DFT results

Task: estimate the DFT (PBEsol) result for the Mo_Ta defect in Li2 Nb1 O6 Ta1 (space group R3, no. 146) (on 1 of 4 sublattice sites).
Answer: net μ_spin per cell 1 μ_B

Q: What does DFT (PBE) give for a neutral O vacancy (site 4 of 4) in MnFeV2O7 (space group C2) (33-atom cell)?
A: The net μ_spin per cell is 27 μ_B and the largest local spin magnetic moment μ_spin is 3.867 μ_B.

Q: What does r2SCAN+rVV10 give for a neutral H interstitial in WO3 (space group P4/nmm) (32-atom cell)?
A: The net μ_spin per cell is 1 μ_B and the largest local spin magnetic moment μ_spin is 0.378 μ_B.

Task: estimate the AM05 result for the neutral H_i defect in As1 Be1 Li1 (space group P4/nmm, no. 129) (cell size N_atoms = 48) (remark: doubtful).
Answer: net μ_spin per cell 0.463 μ_B and largest local spin magnetic moment μ_spin 0.103 μ_B

Task: estimate the DFT-LDA result for the S_I defect in I1 K1 (space group Immm, no. 71) (biaxial ε_∥ = -2.25% on (110), doping level 1/16).
Answer: net μ_spin per cell 1 μ_B and largest local spin magnetic moment μ_spin 0.806 μ_B

Q: What does r2SCAN meta-GGA give for the neutral Cu_i defect in Ge1 O8 Si3 (space group C2, no. 5) (cell size N_atoms = 24)?
A: The net μ_spin per cell is 1 μ_B and the largest local spin magnetic moment μ_spin is 0.325 μ_B.

Task: estimate the DFT-LDA result for the neutral V_Y defect in Cl1 O1 Y1 (space group P4/nmm, no. 129) (cell size N_atoms = 24).
Answer: net μ_spin per cell 3 μ_B and largest local spin magnetic moment μ_spin 0.397 μ_B

Task: estimate the DFT (PBEsol) result for a neutral Ge vacancy (site 3 of 3) in Ge3Sn2SiN8 (space group Pm) (28-atom cell).
Answer: net μ_spin per cell 4.001 μ_B